Calculated properties

A (001) slab of monoclinic ordered Zr₀.₅Ti₀.₅O₂ (P2/c, monoclinic) (10.3 Å slab) was studied in PET-OMat-S (machine-learned potential), where its surface energy σ equals 0.97 J/m².
A (112̄0) slab of rhombohedral In₅N₂P₃ (R3m, rhombohedral) (7.8 Å slab) was studied in r2SCAN+D3(BJ) (remark: doubtful: it includes the strain energy of another functional's geometry), where its surface energy σ equals 0.69 J/m².
A (100) slab of orthorhombic ordered Y₂Se₀.₅S₀.₅Te₂ (Imm2, orthorhombic) (8.9 Å slab) was studied in DFT-LDA, where its surface energy σ equals 0.72 J/m².
Within r2SCAN+SOC, a (100) slab of orthorhombic HfNbO₄ (Pmmn, orthorhombic) (5.4 Å slab) (remark: doubtful: it includes the strain energy of another functional's geometry) is found to have a surface energy σ of 1.47 J/m².
Within SevenNet-0 (machine-learned potential), a (001) slab of orthorhombic WCr₂Si₆ (C222, orthorhombic) (6.4 Å slab) is found to have a surface energy σ of 1.61 J/m².
A (112̄0) slab of trigonal ordered CdSe₀.₅Te₀.₅ (P3m1, trigonal) (6.8 Å slab) was studied in WC (remark: doubtful: it includes the strain energy of another functional's geometry), where its surface energy σ equals 0.26 J/m².
A (010) slab of monoclinic Pt₃Se₄Te₂ (C2/m, monoclinic) (3.9 Å slab) was studied in PET-OMAD-S (machine-learned potential), where its surface energy σ equals 0.57 J/m².
Within PBE+U, a (101) slab of defect stannite zinc gallium sulfide (4.7 Å slab) (remark: doubtful: it includes the strain energy of another functional's geometry) is found to have a surface energy σ of 0.50 J/m².
A (112̄0) slab of trigonal GeSi₄C (P3m1, trigonal) (7.2 Å slab) was studied in r²SCAN (remark: doubtful: it includes the strain energy of another functional's geometry), where its surface energy σ equals 0.93 J/m².
A (100) slab of orthorhombic ruthenium diboride (7.1 Å slab) was studied in GGA-PBEsol, where its surface energy σ equals 2.94 J/m².
Within revPBE, a (100) slab of tetragonal HfNi₂Si₂ (I4/mmm, tetragonal) (7.4 Å slab) (remark: doubtful: it includes the strain energy of another functional's geometry) is found to have a surface energy σ of 2.06 J/m².
Within r²SCAN, a (111) slab of antifluorite dimagnesium germanide (7.3 Å slab) is found to have a surface energy σ of 0.66 J/m².
A (112̄0) slab of trigonal carborundum (P3m1, trigonal) (9.3 Å slab) was studied in GGA-PBE (remark: doubtful: it includes the strain energy of another functional's geometry), where its surface energy σ equals 2.56 J/m². As measured, SiC (phase not stated) has a mean surface energy of 2.8 J/m² (ceramic).
Within DFT-LDA, the (110) surface of PtNiGeSi (P4mm) (4.7 Å film) (remark: doubtful: it includes the strain energy of another functional's geometry) is found to have a surface energy σ of 1.19 J/m².
Within PET-OMAD-S (machine-learned potential), a (112̄0) slab of rhombohedral In₄NAs₃ (R3m, rhombohedral) (6.1 Å slab) is found to have a surface energy σ of 0.46 J/m².
A (100) slab of rutile-type silicon(IV) oxide (10.5 Å slab) was studied in MS2 (remark: doubtful: it includes the strain energy of another functional's geometry), where its surface energy σ equals 1.29 J/m². In experiments on SiO2 (phase not stated), the mean surface energy is 0.287 J/m².